| Formula | Space group | Case | Functional | Lattice parameter along the a axis [angstrom] | b [angstrom] | c [angstrom] | ρ [g/cm³] | Average nearest-neighbour interatomic distance [angstrom] |
|---|---|---|---|---|---|---|---|---|
| TaNb3O8 | C2/m | at 5 GPa | DFT-PBEsol | 9.807 | 5.723 | 4.892 | 7.108 | 1.995 |